Relaxed structures from a DFT study of SiH2Cl2 adsorbed on fluorinated monoclinic ZrO2(001), with 7.5 bridging F per nm²

They can include metastable forms and reference structures, such as a clean host or a free molecule. Learned potentials proposed many of the starting structures, and made any amorphous part.

A slab (Cl2F16H2O56SiZr32), relaxed in r2SCAN+rVV10 with the first 28 atoms held:
109
Lattice="10.2553 0 0 0 10.4642 0 0 0 31" pbc="T T F"
F 4.083 1.177 5
F 9.21 1.177 5.001
F 4.082 6.41 5.001
F 9.21 6.41 5
O 4.286 3.775 5.25
O 9.414 3.775 5.249
O 4.287 9.007 5.25
O 9.413 9.007 5.25
F 1.43 0.992 5.605
F 6.557 0.99 5.606
F 1.429 6.222 5.605
F 6.558 6.223 5.606
Zr 3.063 4.962 6.159
Zr 8.192 4.962 6.159
Zr 3.063 10.194 6.159
Zr 8.191 10.194 6.16
Zr 0.015 2.413 6.381
Zr 5.142 2.413 6.381
Zr 0.015 7.645 6.381
Zr 5.143 7.645 6.382
O 1.687 3.578 6.772
O 6.816 3.578 6.772
O 1.687 8.81 6.772
O 6.815 8.811 6.773
O 3.662 1.249 7.48
O 8.789 1.249 7.48
O 3.662 6.481 7.479
O 8.79 6.48 7.48
O 4.072 3.919 7.79
O 9.201 3.917 7.788
O 4.074 9.151 7.798
O 9.198 9.152 7.801
O 0.888 1.601 8.283
O 6.023 1.597 8.279
O 0.894 6.834 8.276
O 6.018 6.834 8.276
Zr 2.493 2.799 8.695
Zr 7.624 2.8 8.7
Zr 2.493 8.036 8.706
Zr 7.616 8.038 8.707
Zr 4.781 0.223 9.139
Zr 9.898 0.224 9.143
Zr 4.756 5.463 9.128
Zr 9.894 5.459 9.125
O 1.282 4.24 9.486
O 6.407 4.241 9.486
O 1.297 9.485 9.489
O 6.427 9.48 9.512
O 3.201 1.33 10.087
O 8.319 1.332 10.117
O 3.193 6.567 10.087
O 8.32 6.565 10.082
O 3.64 3.883 10.373
O 8.776 3.878 10.364
O 3.666 9.116 10.396
O 8.787 9.118 10.405
O 0.428 0.952 10.999
O 5.568 0.967 10.995
O 0.423 6.192 10.979
O 5.563 6.21 10.97
Zr 2.075 4.983 11.335
Zr 7.226 5.013 11.305
Zr 2.102 10.214 11.361
Zr 7.235 10.226 11.384
Zr 4.303 2.395 11.75
Zr 9.465 2.404 11.774
Zr 4.366 7.658 11.777
Zr 9.497 7.662 11.779
O 0.902 8.777 12.149
O 0.813 3.601 12.175
O 5.934 3.628 12.17
O 6.021 8.801 12.176
O 2.742 1.299 12.689
O 2.782 6.526 12.683
O 7.909 6.543 12.68
O 7.856 1.325 12.787
O 8.301 3.991 12.927
O 3.176 3.963 12.968
O 3.24 9.215 13.01
O 8.385 9.232 13.026
O 5.085 1.687 13.653
O 10.21 1.67 13.688
O 0.028 6.863 13.711
O 5.152 6.874 13.705
Zr 6.755 2.831 13.942
Zr 1.676 2.783 14.084
Zr 1.752 7.989 14.066
Zr 6.861 7.995 14.069
Zr 3.781 5.471 14.312
Zr 8.918 5.469 14.306
Zr 3.778 0.277 14.419
Zr 8.982 0.261 14.477
F 0.349 9.428 14.701
F 5.461 4.263 14.824
F 5.472 9.439 14.79
F 0.31 4.244 14.852
O 2.402 1.376 15.209
O 2.555 6.625 15.243
O 7.661 6.585 15.232
O 7.305 1.282 15.315
F 7.93 3.854 15.374
F 2.814 3.972 15.448
F 2.791 9.209 15.482
F 7.922 9.17 15.482
Cl 9.729 0.915 16.774
Cl 4.849 1.296 16.849
Si 7.001 1.162 16.942
H 7.17 10.32 17.572
H 7.308 2.37 17.712

A slab (Cl2F16H2O56SiZr32), relaxed in r2SCAN+rVV10 with the first 28 atoms held:
109
Lattice="10.2553 0 0 0 10.4642 0 0 0 31" pbc="T T F"
F 4.083 1.177 5
F 9.21 1.177 5.001
F 4.082 6.41 5.001
F 9.21 6.41 5
O 4.286 3.775 5.25
O 9.414 3.775 5.249
O 4.287 9.007 5.25
O 9.413 9.007 5.25
F 1.43 0.992 5.605
F 6.557 0.99 5.606
F 1.429 6.222 5.605
F 6.558 6.223 5.606
Zr 3.063 4.962 6.159
Zr 8.192 4.962 6.159
Zr 3.063 10.194 6.159
Zr 8.191 10.194 6.16
Zr 0.015 2.413 6.381
Zr 5.142 2.413 6.381
Zr 0.015 7.645 6.381
Zr 5.143 7.645 6.382
O 1.687 3.578 6.772
O 6.816 3.578 6.772
O 1.687 8.81 6.772
O 6.815 8.811 6.773
O 3.662 1.249 7.48
O 8.789 1.249 7.48
O 3.662 6.481 7.479
O 8.79 6.48 7.48
O 4.071 3.918 7.795
O 9.199 3.919 7.795
O 4.069 9.152 7.799
O 9.201 9.151 7.796
O 0.894 1.598 8.278
O 6.018 1.6 8.279
O 0.892 6.832 8.277
O 6.021 6.83 8.277
Zr 2.493 2.801 8.704
Zr 7.62 2.799 8.701
Zr 2.49 8.035 8.707
Zr 7.622 8.032 8.703
Zr 4.765 0.229 9.135
Zr 9.899 0.227 9.136
Zr 4.765 5.46 9.132
Zr 9.891 5.461 9.133
O 1.285 4.242 9.494
O 6.41 4.238 9.497
O 1.29 9.475 9.505
O 6.417 9.479 9.488
O 3.196 1.333 10.093
O 8.327 1.333 10.087
O 3.197 6.567 10.087
O 8.325 6.566 10.086
O 3.652 3.881 10.387
O 8.776 3.884 10.387
O 3.655 9.118 10.401
O 8.786 9.114 10.388
O 0.435 0.97 10.992
O 5.561 0.968 10.989
O 0.438 6.208 10.982
O 5.558 6.2 10.983
Zr 2.091 4.992 11.338
Zr 7.211 4.985 11.343
Zr 7.216 10.215 11.34
Zr 2.098 10.228 11.362
Zr 4.352 2.416 11.779
Zr 9.471 2.417 11.769
Zr 4.356 7.654 11.775
Zr 9.491 7.655 11.773
O 0.831 3.612 12.178
O 5.964 3.606 12.194
O 0.856 8.835 12.193
O 5.99 8.81 12.161
O 2.768 1.313 12.71
O 7.882 1.296 12.691
O 2.768 6.541 12.692
O 7.908 6.527 12.687
O 3.193 3.98 12.979
O 8.323 3.966 12.989
O 3.216 9.224 13.018
O 8.338 9.201 12.983
O 5.127 1.671 13.723
O 10.247 1.675 13.705
O 0.019 6.898 13.722
O 5.153 6.875 13.707
Zr 1.684 2.807 14.061
Zr 6.828 2.795 14.095
Zr 1.715 8.032 14.092
Zr 6.845 8.014 14.071
Zr 8.9 0.263 14.324
Zr 3.779 5.496 14.323
Zr 8.907 5.495 14.325
Zr 3.777 0.285 14.397
F 0.312 4.256 14.848
F 5.443 9.44 14.765
F 0.312 9.493 14.841
F 5.433 4.248 14.852
O 7.678 1.442 15.248
O 2.553 6.669 15.247
O 7.683 6.669 15.245
O 2.426 1.42 15.25
F 2.785 4.01 15.459
F 7.907 4.03 15.472
F 2.772 9.251 15.502
F 7.898 9.262 15.464
Cl 4.855 0.885 16.971
H 2.076 0.271 17.635
H 2.668 2.711 17.646
Si 3.045 1.327 17.942
Cl 3.499 1.21 19.933

A slab (Cl2F16H2O56SiZr32), relaxed in r2SCAN+rVV10 with the first 28 atoms held:
109
Lattice="10.2553 0 0 0 10.4642 0 0 0 31" pbc="T T F"
F 4.083 1.177 5
F 9.21 1.177 5.001
F 4.082 6.41 5.001
F 9.21 6.41 5
O 4.286 3.775 5.25
O 9.414 3.775 5.249
O 4.287 9.007 5.25
O 9.413 9.007 5.25
F 1.43 0.992 5.605
F 6.557 0.99 5.606
F 1.429 6.222 5.605
F 6.558 6.223 5.606
Zr 3.063 4.962 6.159
Zr 8.192 4.962 6.159
Zr 3.063 10.194 6.159
Zr 8.191 10.194 6.16
Zr 0.015 2.413 6.381
Zr 5.142 2.413 6.381
Zr 0.015 7.645 6.381
Zr 5.143 7.645 6.382
O 1.687 3.578 6.772
O 6.816 3.578 6.772
O 1.687 8.81 6.772
O 6.815 8.811 6.773
O 3.662 1.249 7.48
O 8.789 1.249 7.48
O 3.662 6.481 7.479
O 8.79 6.48 7.48
O 4.07 3.919 7.798
O 9.201 3.919 7.796
O 4.071 9.152 7.796
O 9.198 9.151 7.797
O 0.892 1.599 8.278
O 6.021 1.598 8.278
O 0.893 6.831 8.277
O 6.021 6.83 8.277
Zr 2.49 2.802 8.706
Zr 7.622 2.8 8.703
Zr 2.493 8.034 8.704
Zr 7.62 8.033 8.704
Zr 4.765 0.23 9.134
Zr 9.892 0.23 9.135
Zr 4.766 5.461 9.133
Zr 9.897 5.46 9.135
O 1.288 4.243 9.502
O 6.413 4.241 9.495
O 1.284 9.475 9.496
O 6.411 9.473 9.499
O 3.197 1.336 10.088
O 8.325 1.335 10.088
O 3.198 6.566 10.087
O 8.327 6.567 10.088
O 3.654 3.887 10.398
O 8.784 3.884 10.388
O 3.652 9.117 10.387
O 8.778 9.119 10.392
O 0.437 0.976 10.986
O 5.56 0.972 10.989
O 0.435 6.205 10.989
O 5.565 6.204 10.981
Zr 7.217 4.987 11.341
Zr 2.09 10.223 11.341
Zr 7.213 10.219 11.347
Zr 2.094 4.994 11.355
Zr 4.356 2.426 11.778
Zr 9.487 2.424 11.776
Zr 4.356 7.651 11.772
Zr 9.478 7.654 11.773
O 0.85 3.605 12.193
O 5.976 3.6 12.185
O 0.836 8.844 12.183
O 5.971 8.835 12.19
O 2.768 1.309 12.693
O 7.901 1.3 12.692
O 2.775 6.541 12.694
O 7.89 6.531 12.693
O 3.21 3.987 13.009
O 8.334 3.971 12.981
O 3.199 9.212 12.982
O 8.323 9.2 12.997
O 0.013 1.67 13.728
O 5.14 1.669 13.721
O 0.005 6.904 13.706
O 5.138 6.897 13.706
Zr 1.714 2.801 14.095
Zr 6.837 2.795 14.084
Zr 1.698 8.035 14.075
Zr 6.827 8.022 14.094
Zr 3.775 0.267 14.325
Zr 8.902 0.266 14.33
Zr 8.914 5.494 14.318
Zr 3.779 5.51 14.367
F 0.325 4.265 14.84
F 5.454 4.25 14.836
F 0.311 9.489 14.847
F 5.45 9.507 14.824
O 2.544 1.437 15.25
O 7.669 1.437 15.248
O 2.477 6.654 15.231
O 7.695 6.671 15.252
F 2.793 4.021 15.492
F 7.93 4.018 15.457
F 2.793 9.248 15.466
F 7.905 9.257 15.484
Cl 4.894 7.007 17.021
H 7.596 7.725 17.785
Si 6.533 6.841 18.278
Cl 7.172 4.917 18.366
H 6.027 7.229 19.605
